compound  space group  system  theory  remark  result  experimental value
HfTiSn2O8  Imm2  -  DFT (r2SCAN)  -  calculated bandgap 2.48 eV  -
zinc-blende CdTe  -  Cd<sub>Te</sub><sup>0</sup> defect, 32-atom host supercell, Cd-rich regime  DFT (LDA)  -  formation energy E<sub>f</sub> 2.62 eV  -
rock-salt InP  #225  (001) surface, slab thickness = 8.3 Å  MACE-MPA-0 (machine-learned potential)  -  E<sub>surf</sub> 0.29 J/m^2  InP (F-43m): surface energy 0.86 J/m² (single crystal, (110) face, indentation bend fracture)
Ta<sub>3</sub>GeSi<sub>5</sub>  #5  (001) surface, slab thickness = 6.6 Å  DFT-PBE  -  work function Φ 4.23 eV  -
NbTaP<sub>4</sub>  #8  (010) surface, slab thickness = 6.6 Å  DFT-PBE  -  work function Φ 4.51 eV  -
Pt<sub>4</sub>TeS<sub>3</sub>Se<sub>4</sub>  -  atomically thin sheet  hybrid DFT (HSE06)  doubtful  ionization potential 6.28 eV  -
NiPt<sub>3</sub>Si<sub>4</sub>  #26  -  DFT-PBE  -  volume 14.6 Å³ per atom  -
GeSi<sub>2</sub>N<sub>4</sub>  #6  In<sub>Si</sub> defect (site 4 of 4), substituted fraction x = 1/8  DFT-PBE  doubtful: the moment doesn't fit the electron count, so bands are partly filled on this k-mesh  cell spin magnetic moment 0.870 μ_B; highest spin magnetic moment among all atomic sites 0.141 μ_B  -
AlMn<sub>2</sub>Nb  #225  -  DFT-PBE  -  net spin moment 0.50 μB per atom  -
MgGeN<sub>2</sub>  #166  (10-10) surface, slab thickness = 3.4 Å  DFT-PBEsol  -  work function Φ 5.36 eV  -
NbVO<sub>4</sub>  #119  (100) surface, slab thickness = 5.8 Å  DFT (r2SCAN)  -  net spin moment 0.27 μB per atom  -
Mo<sub>2</sub>W  #69  (001) surface, slab thickness = 13.3 Å  DFT (LDA)  -  average DOS within approximately ±0.2 eV of the Fermi level 0.782 states/eV per atom  -
NbAu<sub>3</sub>Se<sub>2</sub>S<sub>2</sub>  #35  -  HSEsol  -  calculated bandgap 1.23 eV  -
Al<sub>2</sub>SbP  #115  -  PET-OMAD-S (machine-learned potential)  -  volume 24.4 Å³ per atom  -
W<sub>2</sub>Ta  -  film with its surfaces parallel to the (001) planes, ~14 Å slab cut parallel to {110} of the cubic parent structure, with Mo occupying the outermost W sites  DFT-PBEsol  -  work function Φ 4.57 eV  -
Ti<sub>3</sub>HfN<sub>4</sub>  #65  O<sub>N</sub> defect (next to 1 Hf and 5 Ti), 6.25% O doping  RPBE  -  average DOS within approximately ±0.4 eV of the Fermi level 0.413 states/eV per atom  -
Li2O  R-3m  neutral O vacancy, under +1.6% of biaxial strain in the (111) plane, 24-atom cell, O-rich  DFT-PBEsol  -  formation energy E<sub>f</sub> 6.72 eV  -
HfY<sub>2</sub>O<sub>5</sub>  #63  -  DFT-PBE  -  volume 15.7 Å³ per atom  -
zinc-blende GaN  F-43m  (110) surface, 4.8 Å film  GLLB-SC  -  calculated lowest direct bandgap 3.266 eV  bulk GaN (cubic, F-43m): band gap 3.3 eV
AuCuSn2  Pnnm  -  DFT-PBE  -  volume 21.6 Å³ per atom  -
TaVO5  P21/m  (010) surface, 3.7 Å film  DFT-PBEsol  -  E<sub>surf</sub> 0.54 J/m^2  -
Pd5CdSe  P4/mmm  Pt substituting for Pd (11-fold site), 5% Pt  DFT-PBE  -  average DOS within approximately ±0.4 eV of the Fermi level 0.383 states/eV per atom  -
BiSbO<sub>2</sub>Br<sub>2</sub>  -  atomically thin sheet  DFT (LDA)  -  highest Γ-point phonon frequency of the simulation cell 532.2 1/cm  -
SiCO4  C2221  (110) surface, 13.3 Å film  DFT-PBE  -  ionization potential 8.50 eV  -